DFT results

crystal & case & functional & remark & valence band edge of the top half of the slab, referenced to the vacuum level [eV] & conduction band edge of the slab's upper half on the absolute (vacuum) scale [eV] \\
\hline
a rearranged form of bare β-Si3N4(0001), after replacing 2 N by 3 O at 2.7 places per nm² & 1.50 nm² cell & r2SCAN+rVV10 & a rebuilt layer, which a real surface needn't reach & -6.47 & -2.67 \\
amorphous HfO₂ after F-for-OH substitution at 5.0 nm⁻², from an initial OH coverage of 6.7 nm⁻² & 1.20 nm² surface cell & r2SCAN+rVV10 & a rebuilt layer, which a real surface needn't reach; one patch of a glass that a learned potential made & -7.08 & -2.61 \\
initially bare AlN(10-10), after replacing 2.2 N per nm² by 3 F each & 0.93 nm² cell & r2SCAN+rVV10 & - & -8.20 & -3.92 \\